wolframite-type GaTaO4 [P2/c], Mg on Ga's site; DD-RSH-CAM; zero-phonon line (ZPL) for electron capture at q = 0 4.64 eV; relaxation energy E_rel (electron capture, initial charge 0) 1.67 eV; mean phonon energy Eph for capture of an electron by the 0 charge state 56 meV; lower bound on the Huang–Rhys factor S for electron capture in charge state 0 29.9; classical barrier for nonradiative electron capture in the 0 charge state 1.32 eV; Eem (radiative e⁻ capture, initial charge 0) 2.97 eV